Relaxed structures from a DFT study of Y on Au's site at the 1/2⟨110⟩ 60° dislocation in Au (Fm-3m)

They can include metastable forms and reference structures, such as a clean host or a free molecule. Learned potentials proposed many of the starting structures, and made any amorphous part.

The defect in the dipole's cell (Au629Y), relaxed in PBEsol with the first 429 atoms held:
630
Lattice="43.9403 0 -0.7218 1.2405 28.2963 0.7132 0 0 8.6613" pbc="T T T"
Au 20.598 1.246 -0.286
Au 27.482 3.318 -0.309
Au 32.586 3.256 -0.284
Au 22.343 3.484 -0.265
Au 42.462 10.467 -0.264
Au 44.093 12.923 -0.321
Au 37.706 3.279 -0.156
Au 29.203 5.614 -0.243
Au 34.266 5.583 -0.192
Au 24.117 5.735 -0.234
Au 30.933 7.942 -0.177
Au 25.957 8.037 -0.189
Au 40.888 8.031 -0.162
Au 41.219 1.049 -0.068
Au 39.33 5.637 -0.109
Au 35.922 7.942 -0.146
Au 42.842 3.41 -0.025
Au 21.354 15.452 0.074
Au 19.93 20.302 0.224
Au 3.418 10.666 0.269
Au 1.867 8.208 0.388
Au 1.799 15.387 0.369
Au 20.11 27.293 0.397
Au 0.494 5.775 0.713
Au 44.384 24.811 0.692
Au 2.457 1.239 0.805
Au 4.097 3.591 0.917
Au 23.183 1.144 1.118
Au 7.662 1.351 1.085
Au 30.035 3.273 1.136
Au 18.012 1.334 1.193
Au 12.848 1.4 1.218
Au 35.143 3.259 1.212
Au 24.919 3.391 1.15
Au 19.751 3.582 1.217
Au 31.735 5.588 1.218
Au 26.666 5.664 1.198
Au 21.545 5.822 1.233
Au 5.761 5.899 1.224
Au 43.357 8.107 1.224
Au 40.011 10.398 1.245
Au 41.647 12.837 1.196
Au 43.294 15.285 1.17
Au 38.634 0.983 1.28
Au 9.334 3.659 1.262
Au 14.542 3.7 1.284
Au 36.798 5.597 1.295
Au 16.305 5.97 1.303
Au 33.429 7.931 1.283
Au 28.44 7.978 1.257
Au 38.409 7.977 1.301
Au 23.492 8.119 1.263
Au 18.646 8.322 1.307
Au 25.274 10.454 1.323
Au 43.805 1.14 1.448
Au 40.27 3.332 1.357
Au 41.872 5.698 1.374
Au 11.007 5.981 1.366
Au 9.122 8.33 1.445
Au 13.89 8.419 1.369
Au 20.42 10.669 1.357
Au 15.572 10.831 1.417
Au 22.11 13.006 1.426
Au 10.721 10.801 1.496
Au 12.356 13.234 1.533
Au 17.24 13.196 1.471
Au 18.917 15.545 1.533
Au 4.005 22.616 1.545
Au 2.067 27.171 1.468
Au 5.866 10.718 1.619
Au 7.485 13.149 1.627
Au 9.132 15.587 1.625
Au 14.023 15.634 1.564
Au 20.619 17.889 1.6
Au 10.79 18.008 1.618
Au 15.715 18.008 1.606
Au 7.477 20.34 1.625
Au 12.456 20.394 1.639
Au 9.081 22.722 1.625
Au 5.604 24.982 1.56
Au 7.237 27.334 1.633
Au 4.296 8.295 1.67
Au 4.246 15.476 1.737
Au 5.88 17.917 1.686
Au 2.531 20.204 1.712
Au 17.445 20.357 1.665
Au 14.144 22.739 1.703
Au 19.211 22.674 1.725
Au 10.732 25.063 1.705
Au 0.971 10.565 1.813
Au 2.598 13.026 1.765
Au 0.98 17.745 1.847
Au 20.953 24.951 1.775
Au 15.841 25.058 1.786
Au 22.688 27.201 1.808
Au 12.407 27.382 1.825
Au 17.54 27.356 1.858
Au 43.414 27.073 2.108
Au 1.488 3.501 2.22
Au 3.093 5.848 2.314
Au 5.052 1.319 2.366
Au 20.598 1.246 2.601
Au 10.262 1.38 2.627
Au 27.482 3.318 2.578
Au 32.586 3.256 2.603
Au 22.343 3.484 2.622
Au 6.723 3.623 2.591
Au 29.203 5.614 2.644
Au 42.462 10.467 2.623
Au 44.093 12.923 2.566
Au 44.024 20.101 2.555
Au 15.429 1.388 2.66
Au 37.706 3.279 2.731
Au 11.938 3.695 2.737
Au 17.148 3.66 2.698
Au 34.266 5.583 2.695
Au 24.117 5.735 2.653
Au 18.942 5.908 2.709
Au 30.933 7.942 2.711
Au 35.922 7.942 2.741
Au 25.957 8.037 2.698
Au 40.888 8.031 2.725
Au 21.054 8.219 2.725
Au 41.219 1.049 2.819
Au 39.33 5.637 2.779
Au 8.383 5.939 2.796
Au 13.651 5.997 2.784
Au 11.514 8.386 2.846
Au 16.263 8.397 2.781
Au 22.843 10.556 2.78
Au 17.998 10.77 2.828
Au 42.842 3.41 2.863
Au 13.146 10.839 2.897
Au 19.678 13.114 2.891
Au 14.798 13.238 2.943
Au 1.439 22.538 2.922
Au 3.031 24.902 2.941
Au 6.713 8.3 2.967
Au 8.297 10.752 2.992
Au 9.92 13.196 3.019
Au 21.354 15.452 2.961
Au 11.576 15.624 3.033
Au 16.472 15.608 2.99
Au 18.173 17.963 3.049
Au 6.548 22.679 3.028
Au 4.653 27.264 2.984
Au 5.044 13.1 3.134
Au 6.69 15.538 3.118
Au 8.333 17.971 3.086
Au 13.252 18.023 3.052
Au 4.998 20.283 3.091
Au 19.93 20.302 3.111
Au 9.963 20.378 3.069
Au 14.952 20.387 3.098
Au 11.613 22.74 3.112
Au 8.168 25.039 3.072
Au 3.418 10.666 3.156
Au 3.428 17.845 3.199
Au 16.676 22.719 3.165
Au 18.393 25.019 3.232
Au 13.289 25.069 3.204
Au 9.827 27.364 3.191
Au 1.867 8.208 3.275
Au 1.799 15.387 3.256
Au 20.11 27.293 3.284
Au 14.975 27.384 3.3
Au 0.494 5.775 3.6
Au 44.384 24.811 3.579
Au 2.457 1.239 3.692
Au 4.097 3.591 3.804
Au 23.183 1.144 4.005
Au 7.662 1.351 3.972
Au 30.035 3.273 4.023
Au 24.919 3.391 4.037
Au 18.012 1.334 4.08
Au 12.848 1.4 4.105
Au 35.143 3.259 4.099
Au 19.751 3.582 4.104
Au 9.334 3.659 4.149
Au 31.735 5.588 4.105
Au 26.666 5.664 4.085
Au 21.545 5.822 4.12
Au 5.761 5.899 4.111
Au 28.44 7.978 4.144
Au 43.357 8.107 4.111
Au 40.011 10.398 4.132
Au 41.647 12.837 4.083
Au 43.294 15.285 4.057
Au 38.634 0.983 4.167
Au 40.27 3.332 4.244
Au 14.542 3.7 4.171
Au 36.798 5.597 4.182
Au 16.305 5.97 4.191
Au 33.429 7.931 4.17
Au 38.409 7.977 4.188
Au 23.492 8.119 4.15
Au 18.646 8.322 4.194
Au 25.274 10.454 4.21
Au 20.42 10.669 4.245
Au 43.805 1.14 4.335
Au 41.872 5.698 4.261
Au 11.007 5.981 4.253
Au 9.122 8.33 4.332
Au 13.89 8.419 4.257
Au 15.572 10.831 4.304
Au 22.11 13.006 4.313
Au 10.721 10.801 4.383
Au 12.356 13.234 4.42
Au 17.24 13.196 4.358
Au 18.917 15.545 4.42
Au 4.005 22.616 4.433
Au 5.604 24.982 4.447
Au 2.067 27.171 4.355
Au 5.866 10.718 4.506
Au 7.485 13.149 4.514
Au 9.132 15.587 4.512
Au 14.023 15.634 4.451
Au 20.619 17.889 4.487
Au 10.79 18.008 4.505
Au 15.715 18.008 4.493
Au 7.477 20.34 4.512
Au 12.456 20.394 4.526
Au 9.081 22.722 4.512
Au 7.237 27.334 4.52
Au 4.296 8.295 4.557
Au 4.246 15.476 4.624
Au 5.88 17.917 4.573
Au 2.531 20.204 4.599
Au 17.445 20.357 4.552
Au 14.144 22.739 4.59
Au 19.211 22.674 4.612
Au 10.732 25.063 4.592
Au 0.971 10.565 4.7
Au 2.598 13.026 4.652
Au 0.98 17.745 4.734
Au 20.953 24.951 4.662
Au 15.841 25.058 4.673
Au 22.688 27.201 4.695
Au 12.407 27.382 4.712
Au 17.54 27.356 4.746
Au 43.414 27.073 4.996
Au 1.488 3.501 5.107
Au 3.093 5.848 5.201
Au 5.052 1.319 5.253
Au 44.024 20.101 5.442
Au 20.598 1.246 5.488
Au 10.262 1.38 5.514
Au 15.429 1.388 5.547
Au 27.482 3.318 5.465
Au 32.586 3.256 5.49
Au 22.343 3.484 5.51
Au 6.723 3.623 5.478
Au 29.203 5.614 5.531
Au 24.117 5.735 5.54
Au 42.462 10.467 5.51
Au 44.093 12.923 5.453
Au 37.706 3.279 5.618
Au 11.938 3.695 5.624
Au 17.148 3.66 5.586
Au 34.266 5.583 5.582
Au 18.942 5.908 5.596
Au 30.933 7.942 5.598
Au 35.922 7.942 5.628
Au 25.957 8.037 5.586
Au 40.888 8.031 5.612
Au 21.054 8.219 5.612
Au 41.219 1.049 5.706
Au 39.33 5.637 5.666
Au 8.383 5.94 5.683
Au 13.651 5.997 5.671
Au 11.514 8.386 5.733
Au 16.263 8.397 5.668
Au 22.843 10.556 5.667
Au 17.998 10.77 5.715
Au 42.842 3.41 5.75
Au 13.145 10.839 5.784
Au 19.678 13.114 5.778
Au 14.798 13.238 5.83
Au 21.354 15.452 5.848
Au 1.439 22.538 5.809
Au 3.031 24.902 5.828
Au 6.713 8.3 5.855
Au 8.297 10.752 5.879
Au 9.92 13.196 5.906
Au 11.576 15.624 5.92
Au 16.472 15.608 5.877
Au 13.252 18.023 5.939
Au 18.173 17.963 5.936
Au 6.548 22.679 5.916
Au 4.653 27.264 5.871
Au 3.418 10.666 6.043
Au 5.044 13.1 6.021
Au 6.69 15.538 6.005
Au 8.333 17.971 5.973
Au 4.998 20.283 5.978
Au 19.93 20.302 5.998
Au 9.963 20.378 5.956
Au 14.952 20.387 5.985
Au 11.613 22.74 5.999
Au 8.168 25.039 5.959
Au 1.799 15.387 6.143
Au 3.428 17.845 6.086
Au 16.676 22.719 6.052
Au 18.393 25.019 6.119
Au 13.289 25.069 6.091
Au 9.827 27.364 6.078
Au 1.867 8.208 6.162
Au 20.11 27.293 6.171
Au 14.975 27.384 6.187
Au 0.494 5.775 6.487
Au 44.384 24.811 6.466
Au 2.457 1.239 6.579
Au 4.097 3.591 6.692
Au 23.183 1.144 6.893
Au 7.662 1.351 6.859
Au 30.035 3.273 6.91
Au 24.919 3.391 6.925
Au 43.294 15.285 6.944
Au 18.012 1.334 6.968
Au 12.848 1.4 6.992
Au 35.143 3.259 6.987
Au 19.751 3.582 6.991
Au 9.334 3.659 7.037
Au 31.735 5.588 6.992
Au 26.666 5.664 6.973
Au 21.545 5.822 7.007
Au 5.761 5.899 6.998
Au 28.44 7.978 7.031
Au 23.492 8.119 7.038
Au 43.357 8.107 6.999
Au 40.011 10.398 7.019
Au 41.647 12.837 6.971
Au 38.634 0.983 7.053
Au 40.27 3.332 7.131
Au 14.542 3.7 7.058
Au 36.798 5.597 7.069
Au 41.872 5.698 7.149
Au 11.007 5.981 7.14
Au 16.305 5.97 7.078
Au 33.429 7.931 7.057
Au 38.409 7.977 7.075
Au 18.646 8.322 7.081
Au 13.89 8.419 7.144
Au 25.274 10.454 7.098
Au 20.42 10.669 7.131
Au 43.805 1.14 7.223
Au 9.122 8.33 7.219
Au 15.572 10.831 7.191
Au 22.11 13.006 7.2
Au 17.24 13.196 7.245
Au 2.067 27.171 7.242
Au 10.721 10.801 7.27
Au 12.356 13.234 7.307
Au 18.917 15.545 7.307
Au 14.023 15.634 7.338
Au 4.005 22.616 7.32
Au 5.604 24.982 7.334
Au 4.296 8.295 7.444
Au 5.866 10.718 7.393
Au 7.485 13.149 7.402
Au 9.132 15.587 7.399
Au 20.619 17.889 7.374
Au 10.79 18.008 7.392
Au 15.715 18.008 7.38
Au 7.477 20.34 7.399
Au 12.456 20.394 7.413
Au 17.445 20.357 7.439
Au 9.081 22.722 7.399
Au 7.237 27.334 7.407
Au 2.598 13.026 7.539
Au 4.246 15.476 7.511
Au 5.88 17.917 7.461
Au 2.531 20.204 7.486
Au 14.144 22.739 7.477
Au 19.211 22.674 7.499
Au 20.953 24.951 7.549
Au 10.732 25.063 7.479
Au 0.971 10.565 7.586
Au 0.98 17.745 7.621
Au 15.841 25.058 7.56
Au 22.688 27.201 7.582
Au 12.407 27.382 7.599
Au 17.54 27.356 7.633
Au 43.414 27.073 7.883
Au 1.488 3.502 7.994
Au 5.052 1.319 8.14
Au 3.093 5.848 8.088
Au 44.024 20.101 8.33
Au 10.262 1.38 8.401
Au 15.429 1.388 8.434
Au 6.723 3.623 8.365
Au 11.938 3.695 8.511
Au 17.148 3.66 8.472
Au 18.942 5.908 8.483
Au 21.054 8.219 8.499
Au 8.383 5.939 8.569
Au 13.651 5.997 8.558
Au 11.514 8.386 8.62
Au 16.263 8.397 8.555
Au 22.843 10.556 8.554
Au 17.998 10.77 8.602
Au 6.713 8.3 8.741
Au 13.146 10.839 8.671
Au 19.678 13.114 8.665
Au 14.798 13.238 8.717
Au 1.439 22.538 8.695
Au 3.031 24.902 8.715
Au 8.297 10.752 8.766
Au 9.92 13.196 8.793
Au 11.576 15.624 8.807
Au 16.472 15.608 8.764
Au 13.252 18.023 8.826
Au 18.173 17.963 8.823
Au 9.963 20.378 8.843
Au 6.548 22.679 8.802
Au 8.168 25.039 8.846
Au 4.653 27.264 8.757
Au 5.044 13.1 8.908
Au 6.69 15.538 8.892
Au 8.333 17.971 8.86
Au 4.998 20.283 8.865
Au 14.952 20.387 8.872
Au 11.613 22.74 8.886
Au 16.676 22.719 8.939
Au 3.428 17.845 8.973
Au 18.393 25.019 9.006
Au 13.289 25.069 8.977
Au 9.827 27.364 8.965
Au 14.975 27.384 9.074
Au 25.756 1.05 -0.358
Au 30.898 0.951 -0.377
Au 36.052 0.961 -0.277
Au 37.559 10.344 -0.157
Au 39.204 12.777 -0.186
Au 40.848 15.212 -0.201
Au 42.473 17.643 -0.22
Au 32.636 10.301 -0.128
Au 27.72 10.371 -0.125
Au 29.422 12.721 -0.065
Au 34.317 12.689 -0.107
Au 35.972 15.114 -0.092
Au 37.598 17.561 -0.065
Au 24.54 12.89 -0.036
Au 31.096 15.085 -0.018
Au 26.216 15.219 0.032
Au 32.752 17.468 0.042
Au 39.198 20.019 -0.04
Au 27.885 17.553 0.096
Au 23.046 17.785 0.141
Au 34.442 19.891 0.122
Au 37.477 22.37 0.11
Au 29.56 19.921 0.175
Au 24.81 20.125 0.201
Au 26.949 22.427 0.214
Au 32.243 22.424 0.208
Au 28.725 24.674 0.218
Au 33.97 24.662 0.192
Au 21.761 22.613 0.272
Au 39.146 24.692 0.309
Au 23.53 24.861 0.303
Au 30.432 26.965 0.263
Au 35.632 26.953 0.291
Au 25.271 27.096 0.324
Au 40.819 26.999 0.54
Au 42.776 22.472 0.574
Au 33.472 0.945 1.095
Au 28.322 0.994 1.059
Au 30.174 10.322 1.318
Au 35.102 10.305 1.305
Au 36.763 12.725 1.303
Au 38.409 15.163 1.302
Au 40.031 17.595 1.312
Au 41.613 20.022 1.265
Au 31.868 12.687 1.363
Au 26.979 12.793 1.392
Au 33.542 15.049 1.405
Au 35.185 17.483 1.442
Au 28.659 15.141 1.452
Au 23.785 15.335 1.497
Au 30.325 17.512 1.51
Au 36.84 19.977 1.501
Au 25.466 17.665 1.564
Au 32.003 19.941 1.553
Au 27.176 20.015 1.645
Au 34.886 22.343 1.561
Au 29.567 22.377 1.618
Au 22.373 20.226 1.654
Au 40.115 22.423 1.665
Au 24.329 22.526 1.695
Au 31.303 24.696 1.666
Au 36.548 24.663 1.652
Au 26.12 24.759 1.706
Au 33.032 26.941 1.705
Au 27.848 27.011 1.732
Au 38.213 26.969 1.823
Au 41.776 24.729 1.982
Au 30.901 0.949 2.51
Au 25.756 1.051 2.531
Au 36.049 0.959 2.611
Au 37.559 10.343 2.73
Au 39.204 12.776 2.701
Au 40.849 15.212 2.686
Au 42.476 17.644 2.666
Au 32.636 10.299 2.76
Au 27.719 10.374 2.761
Au 29.422 12.727 2.821
Au 34.323 12.665 2.785
Au 35.979 15.101 2.8
Au 37.609 17.554 2.824
Au 39.242 20.02 2.849
Au 24.541 12.89 2.85
Au 31.099 15.099 2.87
Au 26.219 15.222 2.918
Au 32.754 17.489 2.914
Au 27.894 17.565 2.981
Au 23.046 17.782 3.029
Au 34.404 19.928 2.961
Au 29.599 19.95 3.031
Au 32.214 22.374 3.029
Au 37.502 22.382 3
Au 24.767 20.123 3.089
Au 26.933 22.439 3.104
Au 33.937 24.644 3.078
Au 28.71 24.686 3.114
Au 21.757 22.61 3.16
Au 39.157 24.698 3.196
Au 23.529 24.861 3.191
Au 35.618 26.945 3.18
Au 30.413 26.996 3.152
Au 25.271 27.096 3.214
Au 40.823 27 3.427
Au 42.778 22.472 3.462
Au 33.471 0.944 3.983
Au 28.323 0.991 3.958
Au 30.174 10.323 4.204
Au 35.103 10.301 4.199
Au 31.868 12.69 4.248
Au 36.764 12.723 4.194
Au 38.411 15.163 4.194
Au 40.032 17.597 4.202
Au 41.619 20.023 4.17
Au 26.979 12.793 4.278
Au 28.658 15.142 4.338
Au 33.54 15.067 4.273
Au 35.181 17.498 4.312
Au 36.836 19.977 4.336
Au 23.785 15.334 4.384
Au 30.323 17.511 4.391
Au 31.998 19.942 4.438
Au 34.89 22.347 4.435
Au 25.465 17.663 4.451
Au 27.167 20.01 4.482
Au 29.571 22.377 4.509
Au 31.299 24.704 4.512
Au 36.554 24.664 4.536
Au 22.374 20.227 4.557
Au 40.11 22.419 4.554
Au 24.333 22.526 4.582
Au 26.123 24.757 4.601
Au 33.032 26.94 4.596
Au 27.85 27.006 4.625
Au 38.217 26.97 4.71
Au 41.772 24.727 4.87
Au 25.757 1.048 5.417
Au 30.898 0.951 5.397
Au 36.053 0.961 5.499
Au 32.637 10.301 5.647
Au 37.56 10.344 5.618
Au 27.719 10.372 5.647
Au 39.204 12.777 5.589
Au 40.849 15.213 5.574
Au 42.474 17.643 5.555
Au 29.421 12.724 5.707
Au 34.317 12.69 5.669
Au 24.54 12.889 5.736
Au 35.972 15.116 5.687
Au 37.598 17.562 5.713
Au 39.198 20.021 5.741
Au 31.095 15.09 5.756
Au 26.216 15.217 5.805
Au 32.747 17.485 5.792
Au 34.44 19.907 5.802
Au 32.254 22.434 5.847
Au 27.883 17.55 5.869
Au 23.046 17.785 5.917
Au 29.549 19.913 5.884
Au 37.475 22.372 5.893
Au 24.809 20.125 5.979
Au 26.954 22.426 5.995
Au 21.762 22.613 6.047
Au 28.728 24.669 6.015
Au 33.976 24.663 5.966
Au 30.432 26.963 6.044
Au 39.146 24.691 6.084
Au 23.531 24.862 6.079
Au 35.634 26.953 6.07
Au 25.271 27.095 6.101
Au 42.774 22.471 6.349
Au 40.819 26.998 6.315
Au 28.326 0.985 6.839
Au 33.47 0.946 6.869
Au 41.604 20.022 7.048
Au 30.175 10.323 7.091
Au 35.101 10.311 7.082
Au 31.869 12.69 7.135
Au 36.763 12.727 7.079
Au 38.408 15.166 7.078
Au 40.028 17.596 7.087
Au 26.973 12.781 7.165
Au 28.647 15.118 7.226
Au 33.534 15.082 7.167
Au 35.167 17.514 7.206
Au 23.784 15.335 7.271
Au 30.316 17.5 7.284
Au 25.465 17.666 7.339
Y 32.002 19.983 7.322
Au 36.793 19.984 7.252
Au 34.78 22.297 7.336
Au 27.205 20.009 7.397
Au 22.386 20.228 7.436
Au 29.671 22.331 7.39
Au 40.107 22.418 7.441
Au 36.534 24.638 7.424
Au 31.341 24.667 7.418
Au 24.338 22.526 7.469
Au 26.128 24.755 7.483
Au 33.031 26.943 7.481
Au 27.854 27.006 7.508
Au 38.213 26.963 7.597
Au 41.77 24.726 7.756
